Computed values

trigonal Sn$_3$S$_5$Se (P3m1, no. 156) / PBE+D3(BJ) / lattice parameter along the a axis: 3.696 Å / lattice constant c: 17.51 Å
CdGeO$_3$ ilmenite (R-3, no. 148), antimony at the cadmium position ($\mathrm{Sb_{Cd}}$), 25% Sb doping / SCAN / total magnetic moment per cell: 0.968 Bohr magnetons / maximum local spin moment: 0.162 Bohr magnetons
BaZrAl4Si2Ge2 (P2/m) / PBE / formation energy from the elements: -0.20 eV per atom
W3MoSTe7 (Pm), sheet, 1 layer / PBEsol (remark: doubtful) / work function φ: 3.61 eV
WMoO6 (Pmn21), sheet, 3 layers / rVV10 / hole effective mass m$_h$* harmonically averaged over directions: 1.230 m₀
rhombohedral NbMoAl$_{10}$ (R-3, no. 148), neutral molybdenum on the niobium site ($\mathrm{Mo_{Nb}}$), simulation box of 48 atoms / rev-vdW-DF2 / average DOS within approximately ±0.4 eV of the Fermi level: 0.217 states/eV per atom
karrooite (MgTi$_2$O$_5$) (Cmcm, no. 63), (001)-oriented surface, 15.2 Å thin film / PET-OMat-S+D3(BJ) (machine-learned potential) / surface energy σ: 1.42 J/m²
Ni$_3$Pd, (111) surface slab, ca. 8 Å thick / r²SCAN / average DOS within approximately ±0.2 eV of the Fermi level: 0.976 states/eV per atom / spin polarization near E$_F$: -78.27 % / maximum local spin moment: 0.914 Bohr magnetons
tetragonal AlPS$_4$ (I-4, no. 82), (100)-oriented surface, 11.1 Å thin film / PBEsol / ⟨d$_{NN}$⟩: 2.082 Å / z$_{max}$ − z$_{min}$ of the slab's atomic positions: 10.88 Å / closest atom–atom distance: 1.915 Å
orthorhombic Au$_2$O$_3$ (Fdd2, no. 43), (010)-oriented surface, 9.6 Å thin film / r²SCAN / electron affinity (EA): 6.31 eV
orthorhombic MgSe$_2$O$_5$ (Pbcn, no. 60), neutral magnesium self-interstitial ($\mathrm{Mg_{i}}$), pure-element reservoirs, 32-atom supercell / PBE (remark: doubtful: it includes the strain energy of another functional's geometry) / defect formation energy: -2.23 eV
trigonal ThHf$_2$O$_6$ (P-31m, no. 162), nitrogen at the oxygen position ($\mathrm{N_{O}}$), 2.78% N doping / HSE06 (remark: doubtful) / theoretical max. energy gap near E$_F$: 2.850 eV
anti-CdCl2-type Cs$_2$O, (11-20)-oriented surface, 8.2 Å thin film / PBEsol / ionization potential (IP): 2.12 eV
α-MoCl$_3$ / LDA / maximum local spin moment: 1.162 Bohr magnetons
orthorhombic Nb$_2$WMoSe$_8$ (Pmm2, no. 25) / revTPSS / average DOS within approximately ±0.4 eV of the Fermi level: 0.410 states/eV per atom
Mg$_2$Y Laves phase, (10-10)-oriented surface, 5.2 Å thin film / PBEsol / work function φ: 3.40 eV